First-principles data

Cu2In2Se3S in C2, F-on-S substitution, under the most favorable growth conditions for the defect
functional: r²SCAN with HSE06 band edges
energy of formation for net charge +1 with the electron chemical potential at the VBM: 0.56 eV
energy of formation for net charge 0 with the electron chemical potential at the VBM: 1.43 eV
energy of formation for net charge -1 with the electron chemical potential at the VBM: 2.43 eV

K2Au2SnS4 in P-1, K monovacancy, most favourable growth environment for this defect, position 2i, (x, y, z) = (0.03, 0.26, 0.08)
functional: r²SCAN+rVV10 with HSE06 band edges
remark: further charges may be stable
energy of formation for net charge 0 with the electron chemical potential at the VBM: 1.30 eV
energy of formation for net charge -1 with the electron chemical potential at the VBM: 1.88 eV

h-BN in P63/mmc, interstitial N, in the growth that favours it most
functional: r²SCAN+rVV10 with HSE06 band edges
energy of formation for net charge +1 with the electron chemical potential at the VBM: 5.54 eV
energy of formation for net charge 0 with the electron chemical potential at the VBM: 6.12 eV
energy of formation for net charge -1 with the electron chemical potential at the VBM: 8.23 eV
energy of formation for net charge -3 with the electron chemical potential at the VBM: 15.38 eV

BaAg2SnSeS3 in P1, Se monovacancy, under the most favorable growth conditions for the defect
functional: r²SCAN+rVV10 with HSE06 band edges
remark: further charges may be stable
energy of formation for net charge 0 with the electron chemical potential at the VBM: 1.20 eV